Simulation summary

Te (tellurium) in Pm-3m, no. 221, (001) surface, 16.0 Å film by LDA → work function 4.91 eV [lab value: Te (hexagonal, P3121): work function = 4.95 eV]
SnGeSi4O12 in C2 by MACE-MPA-0 (machine-learned potential) → volume 14.3 Å³/atom
(10-10)-oriented hexagonal close-packed palladium surface, 19.2 Å film by EAM (force field) → surface energy 1.61 J/m2 [lab value: Pd (fcc, Fm-3m): mean surface energy = 2.1 J/m²]
YSc3Al2N6 in C2 by PBE → volume 11.2 Å³/atom